DFT results

When B₄Sc₃Zn (P-6m2) is calculated with DFT-r2SCAN, the formation energy is -0.69 eV per atom.
We ran a learned potential, on a structure that the potential relaxed and DFT didn't on Al₂B₇BeTb₂ (Amm2) and found that its V_MLIP (MLIP-relaxed geometry, not DFT-relaxed) is 10.50 Å^3/atom, its formation energy from a machine-learning potential on its own relaxed structure without DFT relaxation is -0.457 eV per atom and its MLIP energy above competing phases (MLIP-relaxed structure, no DFT relaxation) is 38 meV per atom.
We ran DFT-r2SCAN on MoO₄Pt₂ (C2/c) and found that its computed band gap E_g is 0.00 eV.
We ran r²SCAN+D4 on NbV (Fd-3m) and found that its computed band gap E_g is 0.00 eV.
We ran DFT-r2SCAN on the (001) surface of MgHf3B8 (Pmmm) and found that its workfunction is 3.71 eV.
We ran DFT-r2SCAN on MgZnAsI (R-3m) and found that its mass per unit volume is 4.80 g/cm^3, its energy relative to competing phases is 7 meV per atom and its E_coh is 2.55 eV per atom.
We ran linear response in r²SCAN on CInNY₃ (P6₃mc) (spin-orbit: if heavy) and found that its λ is 0.41.
When MgTe₂Tl₂ (P-3m1) is calculated with r²SCAN+rVV10, the compression modulus is 25 GPa.